First-principles data

## TiPt2Al (space group P4/mmm, #123), biaxial ε∥ = -2%, (001) plane
DFT-HSE06 results
computed band gap: 0.00 eV

## Hf4GaO8 (space group F-43m)
HSE03 results
density of states within about 0.4 eV of the Fermi level: 0.215 states/eV per atom

## PSeF3 (space group Pmn2_1, #31), under an applied pressure of 8 GPa
r²SCAN+D3(BJ) results
mean electron mass: 0.66 electron masses

## LiBaBiICl5 (space group P1, #1)
SCAN results
remark: doubtful: it includes the strain energy of another functional's geometry
energy of formation: -1.81 eV per atom